At the r2SCAN + spin-orbit coupling level, orthorhombic Ra4CaCu2O9C in Amm2, #38 (remark: Its Cu is formally divalent, but has no moment here. Opposed spins weren't tried, and may lie lower and have a far wider gap, so this state and its values may be false) shows a valence spin splitting of 0.00 meV and a conduction spin splitting of 0.00 meV.

According to r2SCAN+rVV10, monoclinic Bi2Y4PSe in P2/m, #10 has a reflectance (450 nm) of 38 %, a reflectance (550 nm) of 33 %, a reflectance (633 nm) of 32 % and a reflectance (650 nm) of 33 %.

At the r2SCAN+rVV10 level, C20H30Br2Th in Fmm2 shows a field gradient Vzz (Th) of -20.1 ×10²¹ V/m², a field gradient's asymmetry (Th) of 0.32, a quadrupole coupling size (Th) of 1511 MHz, a highest NQR line (Th) of 445 MHz, a field gradient Vzz (Br) of 9.68 ×10²¹ V/m² and a field gradient's asymmetry (Br) of 0.61.

According to r2SCAN shifted to the HSE06 gap, orthorhombic TiTl2O3 in Pnma, #62 has an onset of direct absorption at 1 per μm of 3.43 eV, a calculated onset above band gap of 0.61 eV, an onset of direct absorption at 10 per μm of 3.88 eV, a direct absorption at 589 nm of 0.00 per μm and an efficiency of an ideal solar cell 0.5 μm thick by direct absorption of 1.6 %.

At the r2SCAN level, Ac2SbH3 in C2/m shows a mean Bader basin volume (Ac) of 25.8 Å³, a mean Bader basin volume (Sb) of 44.6 Å³ and a mean Bader basin volume (H) of 10.4 Å³.

At the r2SCAN level, hexagonal In12Pd7Ba2 in P-6, #174 shows a states at the Fermi level per eV per atom of its element (Ba 5d) of 0.37, a states at the Fermi level per eV per atom of its element (Pd 4d) of 0.18, a states at the Fermi level per eV per atom of its element (In 5s) of 0.051 and a states at the Fermi level per eV per atom of its element (In 5p) of 0.39.

At the r2SCAN+rVV10 level, rhombohedral Pt3Te8 in R-3, #148 shows an absorption of a small sphere in water (400 to 700 nm) of 14 μm²/μm³ and an absorption of a small sphere in water (700 to 1350 nm) of 5.4 μm²/μm³.

According to r2SCAN+U, LaTiSiO5 in C2/c has an electrons per atom (filled shells, La 5d) of 1.1, a band centre from the valence band top (filled shells, La 5d) of -5.20 eV, an electrons per atom (filled shells, La 4f) of 0.2, a band centre from the valence band top (filled shells, La 4f) of -4.10 eV, an electrons per atom (filled shells, Ti 3d) of 2.1 and a band centre from the valence band top (filled shells, Ti 3d) of -2.91 eV.

At the r2SCAN level, rhombohedral ZnRhNiBa in R3m, #160 shows a site moments (Ni) of 0.28 μB and a site moments (Rh) of 0.15 μB.

According to r2SCAN, tetragonal Ir12TaTi3 in P4/mmm, #123 has an energy of formation of -0.78 eV/atom.

At the r2SCAN level, rhombohedral Mn6Ta7 in R-3m, #166 shows a states at the Fermi level per eV per atom of its element (Ta 5d) of 0.71 and a states at the Fermi level per eV per atom of its element (Mn 3d) of 0.70.

According to r2SCAN, hexagonal Hf4AlN2S in P-6m2, #187 has a volume of 15.0 Å³/atom.

At the r2SCAN level, Pt4GaSb in P4/mmm shows a resistivity times mean free path along worst axis of 14.2 ×10⁻¹⁶ Ω m².

According to r2SCAN, Ti3Te in P21/m has a volume of 18.7 Å³/atom.

At the r2SCAN level, Sc4In3Sn in Pmma shows a resistivity times mean free path along worst axis of 27.7 ×10⁻¹⁶ Ω m² and a spin polarisation of current of -11 %.

According to r2SCAN, tetragonal Zn7MgSr2 in P-4m2, #115 has a resistivity times mean free path along worst axis of 17.7 ×10⁻¹⁶ Ω m².

According to r2SCAN, monoclinic HfCu2Te2S in C2/m, #12 has a states at Fermi level with spin-orbit coupling of 0.006 per eV per atom.

At the r2SCAN + spin-orbit coupling level, hexagonal Co2Sc in P63/mmc, #194 shows a magnetic anisotropy constant of 0.60 MJ/m³, a magnetic anisotropy energy of 0.077 meV per magnetic atom, a magnetic anisotropy field of 2.2 T, a magnetic hardness parameter of 1.26, a bound on the energy product of 94 kJ/m³ and a spin magnetisation of 0.69 T.

At the r2SCAN+rVV10 level, C30H24F6N8O8S2Zn in P-1 shows a mean Bader charge (F) of -0.68 e.

At the r2SCAN level, Pr(HF)(BF4)2F in P21/m shows an electron mass (along b) of 1.6 m_e, an electron mass (at 3° from [101]) of 9.0 m_e and an electron mass (at 16° from [10−1]) of 22 m_e.

At the r2SCAN shifted to the HSE06 gap + spin-orbit coupling level, HgBeTe2 in I-42d shows a refractive index at long wavelengths of 3.00, an electronic permittivity of 9.00, a refractive index at 589 nm of 3.57, a birefringence at long wavelengths of 0.166, a birefringence at 589 nm of 0.259 and an onset of direct absorption at 1 per μm of 1.82 eV.

According to r2SCAN, orthorhombic MnZn3S4 in Pmn21, #31 has a mean Bader basin volume (Zn) of 13.2 Å³, a mean Bader basin volume (Mn) of 14.3 Å³ and a mean Bader basin volume (S) of 28.3 Å³.

At the r2SCAN+rVV10 level, monoclinic BeRbBr3 in C2/m, #12 shows a hole mass (along [10−1]) of 2.2 m_e, a hole mass (along b) of 3.8 m_e and a hole mass (at 25° from the normal to the ab plane) of 6.3 m_e.

At the HSE06 level, hexagonal Tl3PO3S in P63, #173 shows a calculated band gap of 3.10 eV.